Calculated properties

DFT-LDA predicts that a (110) film of Cs2LiFeCl6 (thickness of about 14 Å, with substitution of the outermost Cl by F) has a largest spin moment on one atom of 3.973 μB.